Calculated properties

AgInBi [F-43m], neutral antisite Ag on the In sublattice, 24-atom supercell by r2SCAN+D3(BJ)-ATM+SOC (remark: doubtful) → DOS within ~0.4 eV of E_F 0.406 states/eV per atom
Zr2Rh3Si [R-3m] by HSE → DOS within ~0.4 eV of E_F 0.446 states/eV per atom
YSc3C2S2 [P3m1], As dopant on a S site (next to 3 Sc and 3 Y), dopant: As, 25% by GGA-PBEsol → DOS within ~0.4 eV of E_F 0.151 states/eV per atom
InGa3Al2Sb6 [P2], Ge dopant on a Ga site (6-fold site), 1/12 substitution by r²SCAN (remark: doubtful: the cells may differ in a second way, such as a distortion that only some of them made, so their differences needn't come from the stated change) → DOS within ~0.4 eV of E_F 0.355 states/eV per atom
ordered Hf0.5Zr0.5N [Pmmn], Nb dopant on a Hf site, 1/8 substitution by GGA-PBEsol → DOS within ~0.4 eV of E_F 0.265 states/eV per atom
Rh5PtAl6 [C2/m] by optB88-vdW → DOS within ~0.4 eV of E_F 0.335 states/eV per atom
Sc3GeTe2 [C2/c] by HSE → DOS within ~0.4 eV of E_F 0.316 states/eV per atom
Ni11AsSi4 [Ama2], far pair by OFR2 → DOS within ~0.4 eV of E_F 0.680 states/eV per atom
Ta4CoP [P4/mcc], neutral H interstitial defect, 24-atom supercell by BLYP → DOS within ~0.4 eV of E_F 0.719 states/eV per atom
La2ScAg [P4mm], neutral antisite Sc on the Ag sublattice, 32-atom supercell by GGA-PBEsol → DOS within ~0.4 eV of E_F 1.367 states/eV per atom
ordered Sr0.75Ca0.25Al2 [P3m1], La dopant on a Sr site (next to 12 Al and 4 Sr), 1/9 substitution by GGA-PBEsol → DOS within ~0.4 eV of E_F 0.498 states/eV per atom
VSnS4 [C2/m] by LDA → DOS within ~0.4 eV of E_F 0.531 states/eV per atom, spin polarisation in the vicinity of the Fermi level 40.33 %, largest on-site spin moment 0.860 μ_B
CaAu4Cd2 [I4/mmm], Pt substituting for Au, 1 in 16 by HSE → DOS within ~0.4 eV of E_F 0.263 states/eV per atom
CaLa2Pd2 [P4/mbm] by TM → DOS within ~0.4 eV of E_F 0.894 states/eV per atom
NbW3S3Se5 [Cm], neutral W vacancy (site 2 of 3), 24-atom cell by optB88-vdW (remark: doubtful: the cell, or its vacuum, may be too small for this result) → DOS within ~0.4 eV of E_F 0.177 states/eV per atom
Sc3Ru2Pt [P-3m1], neutral Sc vacancy (next to 4 Pt and 4 Ru), 36-atom supercell by r²SCAN → DOS within ~0.4 eV of E_F 0.480 states/eV per atom
UAu2Al2 [Cmme] by r²SCAN (remark: not the ground state) → DOS within ~0.4 eV of E_F 0.837 states/eV per atom, spin polarisation in the vicinity of the Fermi level 44.31 %, largest on-site spin moment 2.686 μ_B
LaZnIn [P6_3mc] by HSE → DOS within ~0.4 eV of E_F 0.186 states/eV per atom
Fe4Pt5Pd [P4/mmm], Ni dopant on a Fe site (site 2 of 2), dopant: Ni, 25% by MS-B86bl → DOS within ~0.4 eV of E_F 0.868 states/eV per atom, spin polarisation in the vicinity of the Fermi level -37.10 %, total magnetization of the cell 12.24 μ_B, largest on-site spin moment 3.183 μ_B
ordered Hf0.5Zr0.5Ge [R-3m] by GGA-PBEsol → DOS within ~0.4 eV of E_F 0.269 states/eV per atom
Mg4Zr4ZnCd [Cmmm] by HSE → DOS within ~0.4 eV of E_F 0.645 states/eV per atom, highest Γ-point phonon frequency of the simulation cell 266.7 cm^-1
FeCo3B4 [Cmc2_1] by OFR2 → DOS within ~0.4 eV of E_F 0.650 states/eV per atom, spin polarisation in the vicinity of the Fermi level -32.08 %, largest on-site spin moment 0.688 μ_B
HfZrAg [P4/nmm] by HSE03 → DOS within ~0.4 eV of E_F 0.804 states/eV per atom
hexagonal hafnium diboride, F dopant on a B site, 1/16 substitution by vdW-DF3-opt1 → DOS within ~0.4 eV of E_F 0.184 states/eV per atom